First-principles data

Within r2SCAN with HSE06 band edges, the ScRh/BP(001) interface (remark: this method failed its lab check) is found to have an Ec − EF at the interface of 0.66 eV and an EF − Ev at the interface of 1.28 eV.

a film of amorphous Si0.8Al0.2O1.9 on monolayer MoSe2 was studied in r2SCAN with hybrid band edges (remark: a learned potential made the glass; this method failed its lab check), where its conduction-band offset ΔEc (Si0.8Al0.2O1.9 relative to MoSe2) equals 2.297 eV and its valence-band offset ΔEv (hole barrier) equals 4.881 eV.

Within r2SCAN with HSE06 band edges, the Pt2Si/ZnO(0001) interface (remark: this method failed its lab check) is found to have an Ec − EF at the interface of -0.56 eV and an EF − Ev at the interface of 3.06 eV.

Within r2SCAN with HSE06 band edges, the Zr3Au/ZnO(10-10) interface (remark: this method failed its lab check) is found to have an Ec − EF at the interface of -0.39 eV and an EF − Ev at the interface of 2.88 eV.

Within r2SCAN+rVV10 with HSE06 band edges, cubic CoAl(110) on top of tetragonal Ga2AsP(100) [zincblende (110)] (remark: this method failed a lab check: a barrier's change between two metals on one substrate) is found to have an Ec − EF at the interface of 0.60 eV and an EF − Ev at the interface of 1.16 eV.

the Ag3In/4H-SiC(0001) interface was studied in r2SCAN with HSE06 band edges (remark: this method failed its lab check), where its Ec − EF at the interface equals 1.54 eV and its EF − Ev at the interface equals 1.60 eV.

Within r2SCAN with hybrid band edges, a film of amorphous Zr0.7La0.3O1.85 on 4H-SiC (remark: a learned potential made the glass; this method failed a lab check: barrier for electrons) is found to have a conduction-band offset ΔEc (Zr0.7La0.3O1.85 relative to 4H-SiC) of 0.182 eV.

Within r2SCAN with HSE06 band edges, the Ti3Rh5/AlN(0001) interface (remark: this method failed its lab check) is found to have an Ec − EF at the interface of 2.79 eV and an EF − Ev at the interface of 2.82 eV.